Calculated properties

## SrCo2Sb2 (space group I4/mmm, #139), (101)-oriented surface, 8.0 Å thick layer
DFT-HSE06 results
remark: doubtful: it includes the strain energy of another functional's geometry
surface energy γ: 0.3 J/m^2

## Co2PtNi4 (space group Imm2), (100) surface, 5.1 Å film
DFT-r2SCAN results
surface energy γ: 2.3 J/m^2

## Ca3PdIn3Sn2 (space group P-62m, #189), (10-10)-oriented surface, 6.5 Å thick layer
HSE03 results
remark: doubtful: it includes the strain energy of another functional's geometry
surface energy γ: 0.8 J/m^2

## CaRhSb2 (space group R3m, #160), (11-20)-oriented surface, 8.5 Å thick layer
DFT-r2SCAN results
surface energy γ: 0.7 J/m^2

## Zr2NbIn (space group P4/mmm, #123), (110)-oriented surface, 7.5 Å thick layer
PET-OMAD-S (machine-learned potential) results
surface energy γ: 1.6 J/m^2

## Sc5Au4In (space group P4/mmm, #123), (110)-oriented surface, 9.5 Å thick layer
HISS results
remark: doubtful: it includes the strain energy of another functional's geometry
surface energy γ: 1.2 J/m^2

## PdAg2 (space group I4/mmm, #139), (001)-oriented surface, 5.9 Å thick layer
DFT-r2SCAN results
surface energy γ: 1.0 J/m^2

## TaNbMo2 (space group Cmm2, #35), (010)-oriented surface, 4.6 Å thick layer
rev-vdW-DF2 results
remark: doubtful: it includes the strain energy of another functional's geometry
surface energy γ: 2.8 J/m^2

## PbS (space group P63/mmc, #194), (11-20)-oriented surface, 8.1 Å thick layer
DFT-PBEsol results
surface energy γ: 0.4 J/m^2

## Pb3SnSSe3 (space group Cm, #8), (010)-oriented surface, 4.2 Å thick layer
DFT-r2SCAN results
surface energy γ: 0.2 J/m^2

## Y4RuIr2 (space group R-3m), (10-11) surface, 8.1 Å film
DFT-r2SCAN results
surface energy γ: 1.4 J/m^2

## MgHfNiZn (space group F-43m, #216), (110)-oriented surface, 8.9 Å thick layer
DFT-PBEsol results
surface energy γ: 1.6 J/m^2

## Hf4CuGa (space group P4/mcc, #124), (101)-oriented surface, 4.0 Å thick layer
optB88-vdW results
remark: doubtful: it includes the strain energy of another functional's geometry
surface energy γ: 1.9 J/m^2

## Sc2NiAl (space group P4/mmm), (110) surface, 6.8 Å film
HSEsol results
remark: doubtful: it includes the strain energy of another functional's geometry
surface energy γ: 1.6 J/m^2

## W8Cr (space group I4/mmm, #139), (100)-oriented surface, 9.4 Å thick layer
r²SCAN+rVV10 results
surface energy γ: 4.5 J/m^2

## Fe2IrAl3 (space group P4/mmm, #123), (110)-oriented surface, 8.2 Å thick layer
DFT-HSE06 results
remark: doubtful: it includes the strain energy of another functional's geometry
surface energy γ: 1.5 J/m^2

## IrPtGe4 (space group I41/amd, #141), (110)-oriented surface, 8.4 Å thick layer
r²SCAN+rVV10+SOC results
remark: doubtful: it includes the strain energy of another functional's geometry
surface energy γ: 1.3 J/m^2

## LiSrP (space group P-6m2), (11-20) surface, 10.6 Å film
DFT (LDA) results
remark: doubtful: it includes the strain energy of another functional's geometry
surface energy γ: 1.0 J/m^2

## BaRhCu2 (space group R3m, #160), (11-20)-oriented surface, 6.4 Å thick layer
PET-OMat-S (machine-learned potential) results
surface energy γ: 0.9 J/m^2

## GaB3N3P (space group P3m1), (11-20) surface, 4.3 Å film
DFT-r2SCAN results
surface energy γ: 0.7 J/m^2

## Pb2Sn2SeTe3 (space group C2/m, #12), (010)-oriented surface, 11.1 Å thick layer
DFT-PBEsol results
surface energy γ: 0.4 J/m^2

## rock-salt AgCl, (001)-oriented surface, 13.6 Å thick layer
DFT (LDA) results
remark: doubtful: it includes the strain energy of another functional's geometry
surface energy γ: 0.4 J/m^2

## Ti4Co3Pd (space group R-3m, #166), (11-20)-oriented surface, 10.6 Å thick layer
EAM (force field) results
surface energy γ: 1.6 J/m^2

## Nb2VSi2 (space group P4/mbm, #127), (100)-oriented surface, 13.0 Å thick layer
PET-OMat-S (machine-learned potential) results
surface energy γ: 2.5 J/m^2

## SrIrBN (space group P4/nmm), (100) surface, 9.4 Å film
MACE-MPA-0 (machine-learned potential) results
surface energy γ: 1.5 J/m^2

## SrIr2As2 (space group I4/mmm, #139), (100)-oriented surface, 6.1 Å thick layer
DFT (LDA) results
remark: doubtful: it includes the strain energy of another functional's geometry
surface energy γ: 1.5 J/m^2

## Hg3Zn2Se2Te3 (space group Cm, #8), (010)-oriented surface, 8.7 Å thick layer
GAM results
remark: doubtful: it includes the strain energy of another functional's geometry
surface energy γ: 0.1 J/m^2

## YSc2Hf3N6 (space group C2/m, #12), (010)-oriented surface, 4.8 Å thick layer
DFT-PBEsol results
surface energy γ: 3.3 J/m^2

## La2CuAl6Si4 (space group R-3m, #166), (10-11)-oriented surface, 3.6 Å thick layer
DFT-r2SCAN results
surface energy γ: 1.2 J/m^2

## HfAlC2 (space group P4/mmm, #123), (110)-oriented surface, 11.3 Å thick layer
optB88-vdW results
remark: doubtful: it includes the strain energy of another functional's geometry
surface energy γ: 1.6 J/m^2

## BaAuGa2 (space group R-3m, #166), (11-20)-oriented surface, 4.4 Å thick layer
DFT-r2SCAN results
surface energy γ: 0.8 J/m^2

## ScIrCoGa (space group F-43m, #216), (110)-oriented surface, 12.9 Å thick layer
BEEF-vdW results
remark: doubtful: it includes the strain energy of another functional's geometry
surface energy γ: 1.7 J/m^2